First-principles data

Crystal; Space group; Case; Functional; Result
tetragonal Rb2KInF6; -; point defect Sc_{In}, 1/4 substitution; PBE0; "computed largest energy gap near the Fermi level 8.489 eV; computed HOMO-LUMO gap 8.489 eV"
ScSeCl; #59; nanosheet, thickness 1 layer; evGW0@r²SCAN; computed min. direct gap 4.129 eV